Formula	Symmetry	measured	Method	Remark	E_form [eV per atom]
C2 Lu4 Sb1 Sn1	#187	-	HSE06 hybrid DFT	-	-0.7
SnSb2Te4	R-3m	formation enthalpy = -140.4 kJ/mol (298 K, EMF)	DFT-LDA	doubtful: it includes the strain energy of another functional's geometry	-0.2